Crystal, Space group, System, Functional, Remark, CBM effective mass [m0]
tetragonal ordered Hf0.25Zr0.75O2, P-4m2, +1.6% (001) biaxial strain, PBE, -, 0.83
tetragonal CdYKN2, P-4m2, -, AM05, doubtful: the gap is so narrow that the bands may be inverted, 0.25